Calculated properties

addition channel of the gas-phase WOCl₄ + H₂S reaction leading to W(OH)(SH)Cl₄ | ωB97X-D3(BJ) | product H-S distance for the bond that was broken: 4.13 Å | BO_Mayer(H–S) of the broken bond in the product: 0.00 | r_W–S (new bond, product geometry): 2.34 Å | Mayer bond order of the new W-S bond in the product: 1.26 | r_H–O (new bond, product geometry): 0.97 Å | Mayer bond order of the new H-O bond in the product: 0.91